- Bi3AsS2Te4 (#160), on the lattice of Bi3SbS2Te4: rev-vdW-DF2 (remark: doubtful: the gap is so narrow that the bands may be inverted) CBM effective mass 0.15 mₑ
- GaAl5P4As2 (Cm), +2% biaxial strain in the (001) plane, other dimensions held: r2SCAN CBM effective mass 0.25 mₑ
- LaScAl2O6 (P4/mmm): r2SCAN CBM effective mass 0.83 mₑ
- H3PO4 (phosphoric acid) (#8), at 4 GPa: r2SCAN+D4 CBM effective mass 0.48 mₑ
- Ti4PdPtNi2Si4 (Pm): PBEsol CBM effective mass 1.30 mₑ
- ZnCs2Si (#63), -3% biaxial strain in the (001) plane, other dimensions held: LDA (remark: doubtful) CBM effective mass 0.58 mₑ
- PuCeBa2O6 (#225): HISS CBM effective mass 1.58 mₑ
- Si2H4O2SSe (#7): r2SCAN+D3(BJ) (remark: doubtful) CBM effective mass 2.08 mₑ
- B7NAs6 (I-4m2): r2SCAN CBM effective mass 0.32 mₑ
- scheelite-type PbWO4 (I41/a), +1% uniaxial strain along [001], other dimensions held: PBEsol CBM effective mass 0.97 mₑ
- C10H8BrSb3O2 (#11): r2SCAN+rVV10 (remark: doubtful) CBM effective mass 1.97 mₑ
- Sc3Ga2InN6 (#38), +2% biaxial strain in the (001) plane, other dimensions held: r2SCAN CBM effective mass 0.10 mₑ
- CsSnPBr6 (P312): HSE06 CBM effective mass 0.68 mₑ
- GaSCl (#38), +1.5% biaxial strain in the (001) plane, other dimensions held: SCAN+rVV10 CBM effective mass 0.31 mₑ
- CoPbLiH6 (#156): HSE06 CBM effective mass 0.90 mₑ
- C16H4Cl4N4 (#2), at 4 GPa: r2SCAN+D3(BJ)-ATM CBM effective mass 1.18 mₑ
- BaSe (barium selenide) (#194): HSE06 CBM effective mass 0.54 mₑ
- GaCaF5 (#71): PBEsol CBM effective mass 0.59 mₑ
- NaCP (#8), at 0.5 GPa: optPBE-vdW CBM effective mass 0.69 mₑ
- C16H8F6O6S2 (#2): LDA (remark: doubtful) CBM effective mass 3.31 mₑ
- Mg4SnSe5 (R-3m), +3.38% shear strain between [0001] and [11-20]: r2SCAN (remark: doubtful) CBM effective mass 0.29 mₑ
- PdBaO3 (#186): r2SCAN CBM effective mass 1.46 mₑ
- PtCuF6 (#2): HSE06 (remark: doubtful) CBM effective mass 2.49 mₑ
- Na3Ba3Sb2Bi (#189), +3.6% shear strain between [11-20] and [0001]: GLLB-SC CBM effective mass 0.25 mₑ
- Al4CdSbAs3Se (#6): r2SCAN (remark: doubtful) CBM effective mass 0.15 mₑ
- wurtzite magnesium telluride (#186), +3.6% shear strain between [1-100] and [11-20]: LDA CBM effective mass 0.15 mₑ
- MoCl6 (#162), at 2 GPa: rev-vdW-DF2 (remark: doubtful) CBM effective mass 0.71 mₑ
- Sn2ZrS4Se2 (#8): rev-vdW-DF2 (remark: doubtful: the gap is so narrow that the bands may be inverted) CBM effective mass 0.49 mₑ
- C6H4Br2S (P21/c), at 0.5 GPa: SG4 (remark: doubtful) CBM effective mass 5.92 mₑ
- PtRaCl6 (#166): r2SCAN+rVV10 (remark: doubtful) CBM effective mass 0.60 mₑ
- C4H5NO4S (#2), +2% biaxial strain in the (100) plane: r2SCAN+D3(BJ) (remark: doubtful) CBM effective mass 2.66 mₑ
- C4H16Cl6N2Pt (#71), -2.4% uniaxial strain along [100]: r2SCAN+rVV10 (remark: doubtful) CBM effective mass 1.49 mₑ